When C10O10Mn2 (C2/c) is calculated with HSE12s, the theoretical smallest direct gap is 3.807 eV.
When AlTlHg2Cl4 (Cm) is calculated with HSE06, the theoretical smallest direct gap is 1.717 eV and the hole mass (harmonic mean over directions) is 0.191 m_e.
We ran SCAN on Cd2HgSSe2 (Cm) and found that its theoretical smallest direct gap is 0.429 eV.
When cubic trisilver phosphate ((001) in-plane biaxial strain of +0.75%) is calculated with PBE0, the theoretical smallest direct gap is 2.629 eV and the median energy of the optical transitions is 10.95 eV.